DFT results

Task: estimate the r²SCAN on r²SCAN+rVV10 geometries result for 2H-MoS2 (P63/mmc) with Ru on 4.17% of the Mo sites (7.7×10²⁰ cm⁻³) (bulk layered crystal, periodic array of neutral dopants, at the undoped r2SCAN+rVV10 lattice, site symmetry mm2, no spin-orbit coupling) (remark: not checked against measurements; another form is close in energy, and other methods may prefer it; the valence band edge is ill-defined).
Answer: calculated mean energy of the lowest dopant-induced gap band relative to the valence-band maximum 0.26 eV, calculated lower band edge of the lowest impurity band inside the band gap above the valence-band top 0.17 eV, calculated upper band edge of the lowest dopant band within the bandgap, referenced to the VBM 0.33 eV, occupancy of the lowest in-gap impurity band 100 %, Ru site-projected fraction of the lowest impurity band in the gap 22 % and localization on the atoms neighbouring Ru of the lowest in-gap impurity band 12 %